According to ωB97M-V//r2SCAN+rVV10, the reaction N-H* + MoO2(acac)2 → N-MoO(OH)(acac)2* (MoO2(acac)2 = bis(acetylacetonato)dioxomolybdenum) on a-Si3N4 slab terminated by NH2 (4.3 nm⁻²) and NH (4.3 nm⁻²) (2.33 nm² cell) (remark: r2SCAN+rVV10 missed its lab check on barriers; its edge-sharing tetrahedra may be unusually reactive; one patch of a glass that a learned potential made; the slab has a lower form) has a transition-state energy referenced to the reactants at infinite separation of -0.05 eV.
According to optB88-vdW//r2SCAN+rVV10, the reaction O-H* + SiH3(nBu) → O-SiH2(nBu)* + H2 (SiH3(nBu) = butylsilane) on amorphous Al2O3 with 7.2 OH per nm² (1.11 nm² cell) (remark: r2SCAN+rVV10 missed its lab check on barriers; a higher saddle may lie on the way; one patch of a glass that a learned potential made; the slab has a lower form) has a transition-state energy referenced to the reactants at infinite separation of 0.10 eV.
According to ωB97M-V//r2SCAN+rVV10, the reaction Ru(tmm)(CO)3 → Ru(tmm)(CO)2* + CO (Ru(tmm)(CO)3 = tricarbonyl(trimethylenemethane)ruthenium) at a full inhibitor layer of aniline (bound by aniline → C6H6N* + H*; 1.4 per nm²) on dried amorphous SiO2, with strained, exposed Si and 1.4 free OH per nm² (1.45 nm² cell) (remark: not checked against measurements; an unconfirmed saddle; one patch of a glass that a learned potential made; the slab has a lower form) has a transition-state energy referenced to the reactants at infinite separation of 1.03 eV, an Ea from the adsorbed state of 1.74 eV and an ETS(inhibited) − ETS(uninhibited), each at its best site of 0.04 eV.
According to rev-vdW-DF2 on r2SCAN+rVV10 geometries, the reaction Si-H + H2O → Si-OH + H2 of one molecule with one Si-H bond in hydrogenated amorphous silicon carbide (SiC:H) with 42% H (modelled as Si40C44H60) (at one 1.48 Å bond picked as typical, with the attacked Si bonded to H at 1.48, C at 1.87, C at 1.89 and C at 1.90 Å, and the leaving H to 1 Si) (remark: barely checked against measurements; the glass is a bond-switching model; other bonds change too; probably about 0.2 eV too low, to judge by coupled cluster on molecules) has a transition-state energy relative to the gas-phase molecule and pristine glass of 2.28 eV and an activation energy relative to the molecule's lowest-energy state next to the bond of 2.54 eV.
At the rev-vdW-DF2 on r2SCAN+rVV10 geometries level, the reaction Si-O + NH3 → Si-NH2 + H-O of one molecule with one Si-O bond in Si4O5N2 with an amorphous structure (at one 1.61 Å bond picked as typical, with the attacked Si bonded to 3 O and 1 N, and the leaving O to 2 Si at an angle of 149° to the bond) (remark: barely checked against measurements; a learned potential made the glass; probably about 0.2 eV too low, to judge by coupled cluster on molecules) shows a transition-state energy relative to the gas-phase molecule and pristine glass of 2.69 eV and an activation energy relative to the molecule's lowest-energy state next to the bond of 2.29 eV.
According to rev-vdW-DF2//r2SCAN+rVV10, the reaction Ru(EtCp)2 → C14H17Ru* + H* (by C-H scission; Ru(EtCp)2 = bis(ethylcyclopentadienyl)ruthenium) at a full inhibitor layer of HCOOH (bound by HCOOH → CHO2* + ½ H2; 7.6 per nm²) on bare Ru(0001) surface (1.57 nm² cell) (remark: not checked against measurements; from a constrained structure, not a true saddle) has a transition-state energy referenced to the reactants at infinite separation of 2.69 eV, an Ea from the adsorbed state of 3.45 eV and an ETS(inhibited) − ETS(uninhibited), each at its best site of 4.53 eV.
According to rev-vdW-DF2 on r2SCAN+rVV10 geometries, the reaction Si-H + HBr → Si-Br + H2 of one molecule with one Si-H bond in amorphous hydrogenated silicon carbonitride (a-SiCN:H) containing 39 at.% hydrogen (Si36N22C28H54 model) (at one 1.5 Å bond picked for a low transition state, with the attacked Si bonded to 1 H, 2 N and 1 C, and the leaving H to 1 Si) (remark: barely checked against measurements; the glass is a bond-switching model; probably about 0.2 eV too low, to judge by coupled cluster on molecules) has a transition-state energy relative to the gas-phase molecule and pristine glass of 0.43 eV and an activation energy relative to the molecule's lowest-energy state next to the bond of 0.97 eV.
According to optB88-vdW//r2SCAN+rVV10, the reaction Hf(NEtMe)4 → HfC12H32N4(H)* (in which the surface's O-H bond parts, with what it took from the surface in brackets; Hf(NEtMe)4 = tetrakis(ethylmethylamido)hafnium) at a full inhibitor layer of acetylacetone (enol) (bound by Hacac + OH* → C5H7O2* + H2O; 3.3 per nm²), less one molecule per cell, on amorphous HfO2 with 6.7 OH per nm² (1.19 nm² cell) (remark: not checked against measurements; one patch of a glass that a learned potential made) has a transition-state energy referenced to the reactants at infinite separation of -0.17 eV and an ETS(inhibited) − ETS(uninhibited), each at its best site of 1.56 eV.
According to ωB97M-V//r2SCAN+rVV10, the reaction O-H* + Hf(MeCp)2Me(OMe) → O-Hf(MeCp)2(OMe)* + CH4 (Hf(MeCp)2Me(OMe) = methoxo(methyl)bis(methylcyclopentadienyl)hafnium) on amorphous Ta2O5 with 4.7 OH/nm² (1.27 nm² cell) (remark: r2SCAN+rVV10 missed its lab check on barriers; one patch of a glass that a learned potential made; the slab has a lower form) has a transition-state energy referenced to the reactants at infinite separation of -1.41 eV.
At the RPBE//r2SCAN+rVV10 level, the reaction MoO2Cl* + H2 → MoHO2* + HCl on TiN(111), with a full layer of O in the places of the next N, and H on one O in three, carrying the product of O-H* + MoO2Cl2 → O-MoO2Cl* + HCl (0.93 nm² cell) (remark: not checked against measurements; a structure isn't fully relaxed) shows a transition-state energy referenced to the reactants at infinite separation of 1.88 eV, an energy change of reaction from isolated reactants to adsorbed products of 1.12 eV and an energy cost of desorbing the volatile by-product of 0.06 eV.
At the r2SCAN+rVV10 level, the reaction Zr(NMe2)4 → Zr(NMe2)3* + NMe2* (Zr(NMe2)4 = tetrakis(dimethylamido)zirconium) at a full inhibitor layer of (dimethylamino)trimethylsilane (bound by SiMe3(NMe2) → SiC5H14N* + ½ H2; 2.0 per nm²) on bare W(110) (1.48 nm² cell) (remark: not checked against measurements; other bonds change too; the inhibitors move aside, over an unknown barrier) shows a transition-state energy referenced to the reactants at infinite separation of 0.53 eV, an Ea from the adsorbed state of 1.23 eV, an ETS(inhibited) − ETS(uninhibited), each at its best site of 4.25 eV and an energy change of reaction from isolated reactants to adsorbed products of -0.08 eV.
According to r2SCAN+rVV10, the reaction [C2F3O2]* + Hf(NMe2)4 → NMe2* + [C2F3O2]Hf(NMe2)3* (Hf(NMe2)4 = tetrakis(dimethylamido)hafnium) at a full inhibitor layer of CF3COOH (bound by CF3COOH → C2O2F3* + ½ H2; 6.1 per nm²) on bare Cu(111) surface (1.48 nm² cell) (remark: not checked against measurements; a lower path may exist; from a constrained structure, not a true saddle) has a transition-state energy referenced to the reactants at infinite separation of 3.67 eV.